Q: What does harmonic transition-state theory on r2SCAN+rVV10//rev-vdW-DF2 give for the elementary step cyclo[C(CH2CH)CH(O)CHCHCHCH]* + O* -> cyclo[C(CHCH)CH(O)CHCHCHCH]* + OH* on the Ru(10-11) surface (remark: the same calculation in rev-vdW-DF2 missed its lab check on barriers)?
A: The log10 of the forward rate constant in s⁻¹ (200 °C, per site at unit coverages) is -0.1, the log10 of the forward rate constant in s⁻¹ (300 °C, per site at unit coverages) is 2.2, the log10 of the forward rate constant in s⁻¹ (400 °C, per site at unit coverages) is 3.9 and the log10 of the backward rate constant in s⁻¹ (300 °C, per site at unit coverages) is 0.7.